Computed values

According to PBE+D3(BJ), cubic CsPbBr3 (Pm-3m) (-1.6% uniaxial strain along [111]) (remark: without LO-TO splitting) has a top optical phonon of 95 cm-1. At the PBE level, GeSi5C6 (No. 156) ((0001) biaxial strain, ε = -1.5%) (remark: without LO-TO splitting) shows a top optical phonon of 922 cm-1.